Calculations on the (20-1) surface of monoclinic Cr3Se4 (C2/m) with r²SCAN yield a workfunction of 4.74 eV.

Calculations on the (111) Ta2Co surface (I4/mcm) (no spin) with r²SCAN yield a workfunction of 4.30 eV.

With r²SCAN, we obtain for the (111) A15 V3Au surface a workfunction of 4.05 eV.

With r²SCAN, we obtain for the (40-1) face of niobium diarsenide (NbAs2) (C2/m) a workfunction of 4.98 eV.

Calculations on the (112) W2FeB2 surface (Immm) with r²SCAN yield a workfunction of 4.92 eV.

With GGA-PBEsol, we obtain for the (100) Li6Au surface (Cmcm) a workfunction of 2.97 eV.

With r²SCAN, we obtain for the (10-1) Ce3GeTe2 surface (C2/m) a workfunction of 3.01 eV.

Calculations on the (110) Sc3ZnC surface (Pm-3m) with r²SCAN yield a workfunction of 2.68 eV.

Calculations on the (001) NiHf2N2 surface (I4/mmm) (no spin) with r²SCAN yield a workfunction of 3.12 eV.

With GGA-PBEsol, we obtain for the (103) SrCu2Si2 surface (I4/mmm) a workfunction of 3.59 eV.

With r²SCAN, we obtain for the (111) NbRhSi surface (Pnma) a workfunction of 4.46 eV.

Calculations on the (001) surface of CoRu3 (Cmmm) with r²SCAN yield a workfunction of 4.49 eV.

Calculations on the (103) MnPd7Ge2 surface (I4/mmm) with r²SCAN yield a workfunction of 4.58 eV.

With r²SCAN, we obtain for the (114) Ni2MnGa surface (I4/mmm) a workfunction of 4.40 eV.

Calculations on the (103) Ca3Ni4Si4 surface (Immm) (no spin) with GGA-PBEsol yield a workfunction of 3.30 eV.

Calculations on the (110) HfFe2Si2 surface (Pbcm) with r²SCAN yield a workfunction of 4.65 eV.

Calculations on the (130) surface of LuGe2 (Cmcm) with r²SCAN yield a workfunction of 4.09 eV.

With r²SCAN, we obtain for the (001) Hf8RuTe6 surface (Pmmn) a workfunction of 3.64 eV.

With r²SCAN, we obtain for the (041) SrMg2Au surface (Cmcm) a workfunction of 3.05 eV.

With r²SCAN, we obtain for the (103) surface of Ti6CN2 (P42/mnm) a workfunction of 2.93 eV.

With GGA-PBEsol, we obtain for the (110) surface of V3N2 (Pmn21) a workfunction of 3.72 eV.

Calculations on the (001) Y5HgTe4 surface (I4/m) with r2SCAN+rVV10 yield a workfunction of 3.23 eV.

With r2SCAN+rVV10, we obtain for the (01-11) Fe2Zn surface (P-3m1) a workfunction of 4.70 eV.

With r2SCAN+D4, we obtain for the (100) surface of Ge5Te6 (C2/m) a workfunction of 4.88 eV.